Simulation summary

ordered Ba$_{0.5}$Ca$_{0.5}$CuSi in Pmm2 was studied in GGA-PBEsol, where its heat of formation equals -0.3 eV atom⁻¹.
ordered Hf$_{0.25}$Zr$_{0.25}$Ti$_{0.5}$O$_{2}$ in I$\bar{4}$ was studied in GGA-PBE, where its heat of formation equals -3.2 eV atom⁻¹.